At the PET-OMat-S (machine-learned potential) level, cubic MoCoSi in #216 shows a lowest optical phonon at the zone centre (negative if imaginary) of 257.1 cm⁻¹.

According to vdW-DF-C09, the (001) face of monoclinic NiAu in #12 (12.9 Å thick film) has a magnetic moment of 0.2 μB per atom.

According to revPBE, a neutral missing platinum atom (VPt) in a sheet of PtS2 (cell size N_atoms = 36) has a net spin moment of the cell of 4 μB and a largest spin moment on one atom of 0.550 μB.

According to GGA-PBE, the (100) face of orthorhombic HfNb3N4 in #44 (4.5 Å thick film) has a density of states within about 0.2 eV of the Fermi level of 0.683 states/eV per atom.

At the r²SCAN level, orthorhombic IrWO5 in #38 shows a density of states within about 0.4 eV of the Fermi level of 0.256 states/eV per atom.

According to GGA-PBEsol, a neutral missing nitrogen atom (VN) (site 3 of 8) in trigonal ordered Ge1.5Si1.5N4 in #143 (cell size N_atoms = 28) has a net spin moment of the cell of 1 μB and a largest spin moment on one atom of 0.107 μB.

According to PBE0@PBE, the (010) face of monoclinic In3Al2GaP3As3 in #8 (12.3 Å thick film) has an electron affinity of 3.5 eV.

According to LDA, rhombohedral ScInO3 in #148 (remark: doubtful: it includes the strain energy of another functional's geometry) has a formation energy of -2.9 eV per atom.

According to LDA, the (110) face of tetragonal FePt2Ni in #123 (3.8 Å thick film) has a work function of 5.4 eV.

At the GGA-PBEsol level, cubic Ta2MoCo in #225 shows a formation energy of -0.1 eV per atom.

According to GGA-PBEsol, orthorhombic LaTaN2O in #69 has a lattice constant a of 7.837 Å, a lattice constant b of 7.968 Å, a lattice constant c of 8.237 Å, a density of 9.397 g/cm³, a mean distance to the nearest neighbour of 2.133 Å and a shortest distance between two atoms of 2.024 Å.

According to GGA-PBEsol, L10 CuNi (remark: doubtful) has a density of states within about 0.4 eV of the Fermi level of 1.128 states/eV per atom.

At the GGA-PBEsol level, the (11-20) face of hexagonal CoCu in #187 (7.4 Å thick film) shows a surface energy of 2.3 J/m².

According to PET-OMat-S (machine-learned potential), orthorhombic Ti2HgSn in #47 has a bulk modulus of 101 GPa.

According to r²SCAN, a neutral Hf vacancy (next to 5 C and 1 N) in TiHf2C2N in I4mm (30-atom cell, from the pure elements) has a formation energy of 7.5 eV.

According to GGA-PBEsol, the (100) face of Ruddlesden-Popper Rb2CdCl4 (10.4 Å thick film) has a calculated smallest direct gap of 3.592 eV.